{"formula": "elemental manganese (Mn)", "sg": "Fm-3m", "case": "(111) surface plane, slab thickness = 10.1 Å", "xc": "MACE-MPA-0 (machine-learned potential)", "surface energy [J/m2]": 2.22}
{"formula": "Cd2SeTe", "sg": "P4/nmm", "case": "(100) surface, 8.3 Å film", "xc": "PET-OMat-S (machine-learned potential)", "surface energy [J/m2]": -0.04}